Calculated properties

1. Re3Os6Pd (Amm2): DFT-r2SCAN formation energy 0.0 eV/atom
2. CsPtBr3 (#221): DFT-r2SCAN bulk modulus B0 46 GPa
3. BaMn2ThO6 (P4/mmm): DFT-r2SCAN net magnetization 0.8 Bohr magnetons per atom
4. Pr10Si6O20(CN2)N4 (#2): DFT-r2SCAN formation energy -3.0 eV/atom
5. LiMnRhGa (F-43m): DFT-r2SCAN formation energy -0.5 eV/atom
6. LaMn2AsF4 (P3m1): r2SCAN+U atomic volume 18 Å³ per atom
7. Li2TiSe2 (#164): DFT-r2SCAN density 3.97 g/cm^3, energy relative to competing phases 97 meV/atom, cohesive energy 3.85 eV/atom
8. BaSr4PbBi2 (#119): DFT-HSE06 calculated Eg (direct) 1.02 eV